Simulation summary

With r²SCAN, we obtain for Ca(SCN)2 (space group C2/c) (gap: own, wavelength: 589, thickness: 500) a calculated absorption onset relative to the band gap of 0.28 eV, a calculated Kane energy parameter of the lowest vertical band-to-band transition of 0.22 eV, a polarization anisotropy of the absorption onset of 0.21 eV, an abs. coeff. (589 nm) of 0.00 per μm, a photovoltaic efficiency limit for an absorber thickness of 500 nm of 0.0 % and a n(589 nm) of 2.16.
With an independent-particle absorption spectrum (r2SCAN, shifted to HSE06's gap), we obtain for NaMgAl(CN2)F4 (space group No. 62) (gap: HSE06, wavelength: 546, thickness: 500) a calculated absorption onset relative to the band gap of 0.91 eV, a n(546 nm) of 1.58 and a birefringence value (Δn) at λ = 546 nm of 0.370.
Calculations on NbOCl2 (space group C2) (gap: HSE06, wavelength: 468, thickness: 500) with an independent-particle absorption spectrum (r2SCAN+rVV10, shifted to HSE06's gap) yield a calculated absorption onset relative to the band gap of 0.20 eV, a n(468 nm) of 2.56 and a birefringence value (Δn) at λ = 468 nm of 0.928.
With an independent-particle absorption spectrum (r2SCAN+rVV10, shifted to HSE06's gap), we obtain for GeAsSe (space group No. 12) (gap: HSE06, wavelength: 589, thickness: 500) a calculated absorption onset relative to the band gap of 0.45 eV, a polarization anisotropy of the absorption onset of 1.13 eV, an abs. coeff. (589 nm) of 1.69 per μm, a photovoltaic efficiency limit for an absorber thickness of 500 nm of 22.2 %, a n(589 nm) of 3.34 and a birefringence value (Δn) at λ = 589 nm of 0.835.
Calculations on Cs2SCl5 (space group No. 123) (gap: G0W0, wavelength: 589, thickness: 500) with an independent-particle absorption spectrum (r2SCAN+rVV10, shifted to G0W0's gap) yield a calculated absorption onset relative to the band gap of 0.31 eV, a n(589 nm) of 2.28 and a birefringence value (Δn) at λ = 589 nm of 0.729.
With an independent-particle absorption spectrum (r2SCAN+rVV10, shifted to HSE06's gap), we obtain for PbSn(OH)4 (space group No. 5) (gap: HSE06, wavelength: 589, thickness: 500) a calculated absorption onset relative to the band gap of 0.04 eV, a polarization anisotropy of the absorption onset of 0.35 eV, an abs. coeff. (589 nm) of 0.00 per μm, a photovoltaic efficiency limit for an absorber thickness of 500 nm of 0.0 %, a n(589 nm) of 2.02 and a birefringence value (Δn) at λ = 589 nm of 0.089.
Calculations on rutile tin dioxide (space group No. 136) (gap: HSE06, wavelength: 589, thickness: 500) with an independent-particle absorption spectrum (r2SCAN, shifted to HSE06's gap) yield a calculated absorption onset relative to the band gap of 0.78 eV, a polarization anisotropy of the absorption onset of 0.67 eV, an abs. coeff. (589 nm) of 0.00 per μm, a photovoltaic efficiency limit for an absorber thickness of 500 nm of 0.7 %, a n(589 nm) of 1.98 and a birefringence value (Δn) at λ = 589 nm of 0.074. Experiment gives it a refractive index of 1.9968 (cassiterite, at 589 nm) and a size of the birefringence of 0.096 (cassiterite, at 589 nm, mean value, natural mineral).